Computed values

formula & case & method & remark & result \\
\hline
amorphous Ga₂O₃ (a-Ga₂O₃) & hydroxyl's O at an O vacancy holding two H (charge +2) & LAK on r2SCAN geometries & such values missed their lab check; a learned potential made the glass & ¹⁷O NMR quadrupolar coupling magnitude abs(C_Q), averaged over 4 sites 5.79 MHz; minimum absolute nuclear quadrupole coupling constant C_Q of oxygen-17 among 4 sites 4.58 MHz; largest absolute ¹⁷O quadrupole coupling constant C_Q among 4 sites 7.72 MHz; SD (1σ) of abs(C_Q) for ¹⁷O over 4 sites 1.35 MHz \\
amorphous gallium zinc oxide with an atomic Ga:Zn ratio of 1:1 & O atom (of those within 4 Å) whose 1s level changes most at interstitial H (charge -1) & r2SCAN & such values missed their lab check; a learned potential made the glass; some sites include a lasting rearrangement of the glass; most sites probably have a lower form & ¹⁷O NMR quadrupolar coupling magnitude abs(C_Q), averaged over 8 sites 4.05 MHz; minimum absolute nuclear quadrupole coupling constant C_Q of oxygen-17 among 8 sites 2.00 MHz; largest absolute ¹⁷O quadrupole coupling constant C_Q among 8 sites 5.35 MHz; SD (1σ) of abs(C_Q) for ¹⁷O over 8 sites 1.00 MHz \\
amorphous In-Ga-Zn oxide (In:Ga:Zn = 2:1:1) & O atom (of those within 4 Å) whose 1s level changes most at interstitial H (charge -1) & r2SCAN & such values missed their lab check; a learned potential made the glass; some sites include a lasting rearrangement of the glass; most sites probably have a lower form & ¹⁷O NMR quadrupolar coupling magnitude abs(C_Q), averaged over 27 sites 3.69 MHz; minimum absolute nuclear quadrupole coupling constant C_Q of oxygen-17 among 27 sites 1.35 MHz; largest absolute ¹⁷O quadrupole coupling constant C_Q among 27 sites 5.56 MHz; SD (1σ) of abs(C_Q) for ¹⁷O over 27 sites 1.28 MHz; size of the quadrupole coupling C_Q of ¹⁷O (mean over the 3 sites where it's bonded to 2 In, 1 Ga and 1 Zn) 2.11 MHz; mean magnitude of the ¹⁷O quadrupolar coupling constant C_Q over the 5 sites coordinated by 2 In and 1 Zn 4.45 MHz \\
a-InGaZnO₄ (low density, 5.24 g/cc) & hydroxyl's O at an O vacancy holding two H (charge +2) & HSE06 on r2SCAN geometries & such values missed their lab check; a learned potential made the glass; some sites include a lasting rearrangement of the glass & ¹⁷O NMR quadrupolar coupling magnitude abs(C_Q), averaged over 8 sites 6.25 MHz; minimum absolute nuclear quadrupole coupling constant C_Q of oxygen-17 among 8 sites 3.85 MHz; largest absolute ¹⁷O quadrupole coupling constant C_Q among 8 sites 7.81 MHz; SD (1σ) of abs(C_Q) for ¹⁷O over 8 sites 1.21 MHz \\
amorphous In-Ga oxide (In:Ga = 2:1) & O atom (of those within 4 Å) whose 1s level changes most at an O vacancy holding one H (charge +1) & HSE06 on r2SCAN geometries & such values missed their lab check; a learned potential made the glass; some sites include a lasting rearrangement of the glass & ¹⁷O NMR quadrupolar coupling magnitude abs(C_Q), averaged over 5 sites 4.14 MHz; minimum absolute nuclear quadrupole coupling constant C_Q of oxygen-17 among 5 sites 2.73 MHz; largest absolute ¹⁷O quadrupole coupling constant C_Q among 5 sites 5.36 MHz; SD (1σ) of abs(C_Q) for ¹⁷O over 5 sites 1.21 MHz \\
amorphous indium zinc oxide with an atomic In:Zn ratio of 1:5 & O atom (of those within 4 Å) whose 1s level changes most at an O vacancy (charge +2) & HSE06 on r2SCAN geometries & such values missed their lab check; a learned potential made the glass; some sites include a lasting rearrangement of the glass & ¹⁷O NMR quadrupolar coupling magnitude abs(C_Q), averaged over 8 sites 2.52 MHz; minimum absolute nuclear quadrupole coupling constant C_Q of oxygen-17 among 8 sites 1.54 MHz; largest absolute ¹⁷O quadrupole coupling constant C_Q among 8 sites 3.65 MHz; SD (1σ) of abs(C_Q) for ¹⁷O over 8 sites 0.74 MHz; mean magnitude of the ¹⁷O quadrupolar coupling constant C_Q over the 3 sites coordinated by 1 In and 3 Zn 3.17 MHz; size of the quadrupole coupling C_Q of ¹⁷O (mean over the 4 sites where it's bonded to 4 Zn) 1.94 MHz \\
amorphous gallium zinc oxide with an atomic Ga:Zn ratio of 5:1 & hydroxyl's O at interstitial H (charge -1; with two electrons trapped on metals) & HSE06 on r2SCAN geometries & such values missed their lab check; a learned potential made the glass; some sites may ionize in a larger cell; some sites include a lasting rearrangement of the glass; most sites are probably less stable than at charge +1 & ¹⁷O NMR quadrupolar coupling magnitude abs(C_Q), averaged over 8 sites 7.12 MHz; minimum absolute nuclear quadrupole coupling constant C_Q of oxygen-17 among 8 sites 6.30 MHz; largest absolute ¹⁷O quadrupole coupling constant C_Q among 8 sites 8.01 MHz; SD (1σ) of abs(C_Q) for ¹⁷O over 8 sites 0.62 MHz; size of the quadrupole coupling C_Q of ¹⁷O (mean over the 4 sites where it's bonded to 2 Ga) 6.99 MHz; mean magnitude of the ¹⁷O quadrupolar coupling constant C_Q over the 3 sites coordinated by 1 Ga and 1 Zn 7.38 MHz \\
amorphous gallium zinc oxide with an atomic Ga:Zn ratio of 2:1 & hydroxyl's O at interstitial H (charge -1; with two electrons trapped on metals) & r2SCAN & such values missed their lab check; a learned potential made the glass; most sites include a lasting rearrangement of the glass; most sites are probably less stable than at charge +1 & ¹⁷O NMR quadrupolar coupling magnitude abs(C_Q), averaged over 6 sites 5.05 MHz; minimum absolute nuclear quadrupole coupling constant C_Q of oxygen-17 among 6 sites 2.80 MHz; largest absolute ¹⁷O quadrupole coupling constant C_Q among 6 sites 6.90 MHz; SD (1σ) of abs(C_Q) for ¹⁷O over 6 sites 1.58 MHz \\
amorphous indium gallium oxide with an atomic In:Ga ratio of 1:1 & O atom (of those within 4 Å) whose 1s level changes most at an O vacancy holding two H (charge 0) & LAK on r2SCAN geometries & such values missed their lab check; a learned potential made the glass; some sites include a lasting rearrangement of the glass & ¹⁷O NMR quadrupolar coupling magnitude abs(C_Q), averaged over 4 sites 3.27 MHz; minimum absolute nuclear quadrupole coupling constant C_Q of oxygen-17 among 4 sites 2.81 MHz; largest absolute ¹⁷O quadrupole coupling constant C_Q among 4 sites 3.76 MHz; SD (1σ) of abs(C_Q) for ¹⁷O over 4 sites 0.50 MHz \\
amorphous In-Zn oxide (In:Zn = 2:1) & O atom (of those within 4 Å) whose 1s level changes most at an O vacancy holding one H (charge -1; with two electrons trapped on metals) & LAK on r2SCAN geometries & such values missed their lab check; a learned potential made the glass; most sites may ionize in a larger cell; some sites aren't minima in HSE06; most sites include a lasting rearrangement of the glass; most sites are probably less stable than at charge +1 & ¹⁷O NMR quadrupolar coupling magnitude abs(C_Q), averaged over 4 sites 3.46 MHz; minimum absolute nuclear quadrupole coupling constant C_Q of oxygen-17 among 4 sites 2.59 MHz; largest absolute ¹⁷O quadrupole coupling constant C_Q among 4 sites 4.79 MHz; SD (1σ) of abs(C_Q) for ¹⁷O over 4 sites 0.99 MHz \\
amorphous In-Ga-Zn oxide (In:Ga:Zn = 1:3:2) & O atom (of those within 4 Å) whose 1s level changes most at an O vacancy holding two H (charge 0) & LAK on r2SCAN geometries & such values missed their lab check; a learned potential made the glass; some sites aren't minima in HSE06; some sites include a lasting rearrangement of the glass & ¹⁷O NMR quadrupolar coupling magnitude abs(C_Q), averaged over 6 sites 3.94 MHz; minimum absolute nuclear quadrupole coupling constant C_Q of oxygen-17 among 6 sites 2.56 MHz; largest absolute ¹⁷O quadrupole coupling constant C_Q among 6 sites 5.15 MHz; SD (1σ) of abs(C_Q) for ¹⁷O over 6 sites 0.95 MHz \\
amorphous In-Ga-Zn-O (In:Ga:Zn = 10:1:1) & O atom (of those within 4 Å) whose 1s level changes most at an O vacancy (charge +2) & r2SCAN & such values missed their lab check; a learned potential made the glass; some sites aren't minima in HSE06; some sites include a lasting rearrangement of the glass & ¹⁷O NMR quadrupolar coupling magnitude abs(C_Q), averaged over 16 sites 3.14 MHz; minimum absolute nuclear quadrupole coupling constant C_Q of oxygen-17 among 16 sites 1.39 MHz; largest absolute ¹⁷O quadrupole coupling constant C_Q among 16 sites 5.70 MHz; SD (1σ) of abs(C_Q) for ¹⁷O over 16 sites 1.11 MHz; mean magnitude of the ¹⁷O quadrupolar coupling constant C_Q over the 3 sites coordinated by 3 In and 1 Zn 2.86 MHz; size of the quadrupole coupling C_Q of ¹⁷O (mean over the 6 sites where it's bonded to 4 In) 2.54 MHz \\
amorphous In-Ga-Zn oxide (In:Ga:Zn = 1:2:1) & O atom (of those within 4 Å) whose 1s level changes most at interstitial H (charge -1) & LAK on r2SCAN geometries & such values missed their lab check; a learned potential made the glass; most sites include a lasting rearrangement of the glass; most sites probably have a lower form & ¹⁷O NMR quadrupolar coupling magnitude abs(C_Q), averaged over 15 sites 3.52 MHz; minimum absolute nuclear quadrupole coupling constant C_Q of oxygen-17 among 15 sites 2.56 MHz; largest absolute ¹⁷O quadrupole coupling constant C_Q among 15 sites 5.13 MHz; SD (1σ) of abs(C_Q) for ¹⁷O over 15 sites 0.83 MHz \\
amorphous In-Ga-Zn-O (In:Ga:Zn = 4:1:1) & O atom (of those within 4 Å) whose 1s level changes most at an O vacancy holding one H (charge -1; with two electrons trapped on metals) & HSE06 on r2SCAN geometries & such values missed their lab check; a learned potential made the glass; most sites may ionize in a larger cell; some sites aren't minima in HSE06; some sites include a lasting rearrangement of the glass; most sites are probably less stable than at charge +1 & ¹⁷O NMR quadrupolar coupling magnitude abs(C_Q), averaged over 10 sites 3.69 MHz; minimum absolute nuclear quadrupole coupling constant C_Q of oxygen-17 among 10 sites 1.04 MHz; largest absolute ¹⁷O quadrupole coupling constant C_Q among 10 sites 6.16 MHz; SD (1σ) of abs(C_Q) for ¹⁷O over 10 sites 1.60 MHz \\
amorphous In-Ga-Zn-O (In:Ga:Zn = 4:2:3) & O atom (of those within 4 Å) whose 1s level changes most at an O vacancy (charge 0) & r2SCAN & such values missed their lab check; a learned potential made the glass; some sites may ionize in a larger cell; some sites include a lasting rearrangement of the glass & ¹⁷O NMR quadrupolar coupling magnitude abs(C_Q), averaged over 19 sites 3.45 MHz; minimum absolute nuclear quadrupole coupling constant C_Q of oxygen-17 among 19 sites 1.69 MHz; largest absolute ¹⁷O quadrupole coupling constant C_Q among 19 sites 5.13 MHz; SD (1σ) of abs(C_Q) for ¹⁷O over 19 sites 1.09 MHz; mean magnitude of the ¹⁷O quadrupolar coupling constant C_Q over the 3 sites coordinated by 3 In and 1 Zn 2.55 MHz; size of the quadrupole coupling C_Q of ¹⁷O (mean over the 3 sites where it's bonded to 1 In, 1 Ga and 1 Zn) 4.51 MHz \\
amorphous indium gallium oxide with an atomic In:Ga ratio of 1:2 & O atom (of those within 4 Å) whose 1s level changes most at interstitial H (charge -1) & r2SCAN & such values missed their lab check; a learned potential made the glass; some sites include a lasting rearrangement of the glass; most sites probably have a lower form & ¹⁷O NMR quadrupolar coupling magnitude abs(C_Q), averaged over 8 sites 4.62 MHz; minimum absolute nuclear quadrupole coupling constant C_Q of oxygen-17 among 8 sites 2.61 MHz; largest absolute ¹⁷O quadrupole coupling constant C_Q among 8 sites 5.96 MHz; SD (1σ) of abs(C_Q) for ¹⁷O over 8 sites 1.43 MHz \\
amorphous In-Ga-Zn-O (In:Ga:Zn = 5:1:3) & O atom (of those within 4 Å) whose 1s level changes most at an O vacancy (charge 0) & LAK on r2SCAN geometries & such values missed their lab check; a learned potential made the glass; some sites may ionize in a larger cell; some sites aren't minima in HSE06 & ¹⁷O NMR quadrupolar coupling magnitude abs(C_Q), averaged over 15 sites 3.71 MHz; minimum absolute nuclear quadrupole coupling constant C_Q of oxygen-17 among 15 sites 1.77 MHz; largest absolute ¹⁷O quadrupole coupling constant C_Q among 15 sites 5.84 MHz; SD (1σ) of abs(C_Q) for ¹⁷O over 15 sites 1.09 MHz \\
amorphous In₂O₃ (a-In₂O₃) & O atom (of those within 4 Å) whose 1s level changes most at an O vacancy holding two H (charge 0) & HSE06 on r2SCAN geometries & such values missed their lab check; a learned potential made the glass; some sites aren't minima in HSE06; some sites include a lasting rearrangement of the glass & ¹⁷O NMR quadrupolar coupling magnitude abs(C_Q), averaged over 4 sites 3.95 MHz; minimum absolute nuclear quadrupole coupling constant C_Q of oxygen-17 among 4 sites 2.82 MHz; largest absolute ¹⁷O quadrupole coupling constant C_Q among 4 sites 5.79 MHz; SD (1σ) of abs(C_Q) for ¹⁷O over 4 sites 1.28 MHz \\
amorphous In-Ga-Zn-O (In:Ga:Zn = 3:1:2) & O atom (of those within 4 Å) whose 1s level changes most at an O vacancy holding two H (charge 0) & LAK on r2SCAN geometries & such values missed their lab check; a learned potential made the glass; some sites include a lasting rearrangement of the glass & ¹⁷O NMR quadrupolar coupling magnitude abs(C_Q), averaged over 5 sites 3.39 MHz; minimum absolute nuclear quadrupole coupling constant C_Q of oxygen-17 among 5 sites 1.50 MHz; largest absolute ¹⁷O quadrupole coupling constant C_Q among 5 sites 5.59 MHz; SD (1σ) of abs(C_Q) for ¹⁷O over 5 sites 1.81 MHz \\
amorphous indium zinc oxide with an atomic In:Zn ratio of 1:1 & hydroxyl's O at interstitial H (charge +1) & HSE06 on r2SCAN geometries & such values missed their lab check; a learned potential made the glass; some sites aren't minima in HSE06; most sites include a lasting rearrangement of the glass & ¹⁷O NMR quadrupolar coupling magnitude abs(C_Q), averaged over 15 sites 4.66 MHz; minimum absolute nuclear quadrupole coupling constant C_Q of oxygen-17 among 15 sites 2.03 MHz; largest absolute ¹⁷O quadrupole coupling constant C_Q among 15 sites 6.94 MHz; SD (1σ) of abs(C_Q) for ¹⁷O over 15 sites 1.41 MHz; mean magnitude of the ¹⁷O quadrupolar coupling constant C_Q over the 5 sites coordinated by 2 In and 1 Zn 4.39 MHz; size of the quadrupole coupling C_Q of ¹⁷O (mean over the 4 sites where it's bonded to 3 In) 4.82 MHz \\
amorphous In-Ga-Zn-O (In:Ga:Zn = 1:3:6) & O atom (of those within 4 Å) whose 1s level changes most at an O vacancy (charge +2) & LAK on r2SCAN geometries & such values missed their lab check; a learned potential made the glass; some sites aren't minima in HSE06; some sites include a lasting rearrangement of the glass & size of the quadrupole coupling C_Q of ¹⁷O (mean over the 4 sites where it's bonded to 1 In, 1 Ga and 2 Zn) 2.61 MHz \\
amorphous In-Zn oxide (In:Zn = 1:3) & O atom (of those within 4 Å) whose 1s level changes most at an O vacancy holding one H (charge +1) & HSE06 on r2SCAN geometries & such values missed their lab check; a learned potential made the glass; some sites aren't minima in HSE06; some sites include a lasting rearrangement of the glass & ¹⁷O NMR quadrupolar coupling magnitude abs(C_Q), averaged over 12 sites 3.39 MHz; minimum absolute nuclear quadrupole coupling constant C_Q of oxygen-17 among 12 sites 1.16 MHz; largest absolute ¹⁷O quadrupole coupling constant C_Q among 12 sites 5.22 MHz; SD (1σ) of abs(C_Q) for ¹⁷O over 12 sites 1.16 MHz \\
amorphous gallium zinc oxide with an atomic Ga:Zn ratio of 1:2 & O atom (of those within 4 Å) whose 1s level changes most at an O vacancy holding one H (charge +1) & LAK on r2SCAN geometries & such values missed their lab check; a learned potential made the glass; some sites include a lasting rearrangement of the glass & ¹⁷O NMR quadrupolar coupling magnitude abs(C_Q), averaged over 5 sites 3.17 MHz; minimum absolute nuclear quadrupole coupling constant C_Q of oxygen-17 among 5 sites 1.71 MHz; largest absolute ¹⁷O quadrupole coupling constant C_Q among 5 sites 5.55 MHz; SD (1σ) of abs(C_Q) for ¹⁷O over 5 sites 1.63 MHz \\
amorphous indium zinc oxide with an atomic In:Zn ratio of 5:1 & O atom (of those within 4 Å) whose 1s level changes most at interstitial H (charge -1) & LAK on r2SCAN geometries & such values missed their lab check; a learned potential made the glass; some sites include a lasting rearrangement of the glass; most sites probably have a lower form & ¹⁷O NMR quadrupolar coupling magnitude abs(C_Q), averaged over 8 sites 2.94 MHz; minimum absolute nuclear quadrupole coupling constant C_Q of oxygen-17 among 8 sites 1.63 MHz; largest absolute ¹⁷O quadrupole coupling constant C_Q among 8 sites 5.27 MHz; SD (1σ) of abs(C_Q) for ¹⁷O over 8 sites 1.30 MHz; size of the quadrupole coupling C_Q of ¹⁷O (mean over the 3 sites where it's bonded to 3 In) 4.06 MHz; mean magnitude of the ¹⁷O quadrupolar coupling constant C_Q over the 3 sites coordinated by 3 In and 1 Zn 2.46 MHz \\
amorphous In-Ga-Zn-O (In:Ga:Zn = 3:1:1) & O atom (of those within 4 Å) whose 1s level changes most at an O vacancy holding one H (charge -1; with two electrons trapped on metals) & LAK on r2SCAN geometries & such values missed their lab check; a learned potential made the glass; most sites may ionize in a larger cell; some sites include a lasting rearrangement of the glass; most sites are probably less stable than at charge +1 & ¹⁷O NMR quadrupolar coupling magnitude abs(C_Q), averaged over 9 sites 3.42 MHz; minimum absolute nuclear quadrupole coupling constant C_Q of oxygen-17 among 9 sites 1.84 MHz; largest absolute ¹⁷O quadrupole coupling constant C_Q among 9 sites 5.04 MHz; SD (1σ) of abs(C_Q) for ¹⁷O over 9 sites 1.07 MHz \\
amorphous In-Ga-Zn-O (In:Ga:Zn = 5:1:6) & hydroxyl's O at interstitial H (charge -1; with two electrons trapped on metals) & r2SCAN & such values missed their lab check; a learned potential made the glass; most sites may ionize in a larger cell; some sites aren't minima in HSE06; most sites include a lasting rearrangement of the glass; most sites are probably less stable than at charge +1 & mean magnitude of the ¹⁷O quadrupolar coupling constant C_Q over the 4 sites coordinated by 1 In and 2 Zn 5.07 MHz \\
amorphous In-Ga-Zn oxide (In:Ga:Zn = 1:1:4) & O atom (of those within 4 Å) whose 1s level changes most at an O vacancy (charge 0) & r2SCAN & such values missed their lab check; a learned potential made the glass; some sites may ionize in a larger cell; some sites include a lasting rearrangement of the glass & ¹⁷O NMR quadrupolar coupling magnitude abs(C_Q), averaged over 16 sites 3.03 MHz; minimum absolute nuclear quadrupole coupling constant C_Q of oxygen-17 among 16 sites 1.22 MHz; largest absolute ¹⁷O quadrupole coupling constant C_Q among 16 sites 5.45 MHz; SD (1σ) of abs(C_Q) for ¹⁷O over 16 sites 1.21 MHz; mean magnitude of the ¹⁷O quadrupolar coupling constant C_Q over the 4 sites coordinated by 1 Ga and 3 Zn 2.17 MHz; size of the quadrupole coupling C_Q of ¹⁷O (mean over the 4 sites where it's bonded to 4 Zn) 2.17 MHz \\
amorphous In-Ga-Zn oxide (In:Ga:Zn = 1:1:2) & O atom (of those within 4 Å) whose 1s level changes most at an O vacancy (charge 0) & r2SCAN & such values missed their lab check; a learned potential made the glass; some sites may ionize in a larger cell; some sites aren't minima in HSE06; some sites include a lasting rearrangement of the glass & ¹⁷O NMR quadrupolar coupling magnitude abs(C_Q), averaged over 21 sites 2.87 MHz; minimum absolute nuclear quadrupole coupling constant C_Q of oxygen-17 among 21 sites 0.90 MHz; largest absolute ¹⁷O quadrupole coupling constant C_Q among 21 sites 5.65 MHz; SD (1σ) of abs(C_Q) for ¹⁷O over 21 sites 1.20 MHz; size of the quadrupole coupling C_Q of ¹⁷O (mean over the 4 sites where it's bonded to 1 In, 1 Ga and 2 Zn) 2.82 MHz; mean magnitude of the ¹⁷O quadrupolar coupling constant C_Q over the 3 sites coordinated by 1 In and 3 Zn 1.34 MHz \\
amorphous indium gallium oxide with an atomic In:Ga ratio of 3:1 & O atom (of those within 4 Å) whose 1s level changes most at an O vacancy (charge 0) & LAK on r2SCAN geometries & such values missed their lab check; a learned potential made the glass; some sites may ionize in a larger cell; some sites aren't minima in HSE06; some sites include a lasting rearrangement of the glass & ¹⁷O NMR quadrupolar coupling magnitude abs(C_Q), averaged over 14 sites 4.10 MHz; minimum absolute nuclear quadrupole coupling constant C_Q of oxygen-17 among 14 sites 1.41 MHz; largest absolute ¹⁷O quadrupole coupling constant C_Q among 14 sites 6.42 MHz; SD (1σ) of abs(C_Q) for ¹⁷O over 14 sites 1.46 MHz; mean magnitude of the ¹⁷O quadrupolar coupling constant C_Q over the 5 sites coordinated by 2 In and 1 Ga 4.81 MHz; size of the quadrupole coupling C_Q of ¹⁷O (mean over the 4 sites where it's bonded to 3 In) 4.28 MHz \\
amorphous In-Ga-Zn oxide (In:Ga:Zn = 2:2:1) & hydroxyl's O at interstitial H (charge -1; with two electrons trapped on metals) & r2SCAN & such values missed their lab check; a learned potential made the glass; some sites may ionize in a larger cell; some sites aren't minima in HSE06; some sites include a lasting rearrangement of the glass; most sites are probably less stable than at charge +1 & mean magnitude of the ¹⁷O quadrupolar coupling constant C_Q over the 5 sites coordinated by 2 In and 1 Zn 4.94 MHz; size of the quadrupole coupling C_Q of ¹⁷O (mean over the 6 sites where it's bonded to 3 In) 4.90 MHz; mean magnitude of the ¹⁷O quadrupolar coupling constant C_Q over the 4 sites coordinated by 1 In and 1 Ga 6.23 MHz; size of the quadrupole coupling C_Q of ¹⁷O (mean over the 4 sites where it's bonded to 1 In, 1 Ga and 1 Zn) 5.29 MHz \\